We ran r2SCAN on S_Cu substitutional defect at the θ-CuAl$_{2}$ (211) twin interface (1.36 solute atoms/nm²) (remark: not checked against measurements; may include another fault beside the boundary) and found that its segregation energy from the same sort of site in bulk CuAl2 (negative if bound) (most stable site) is -0.50 eV.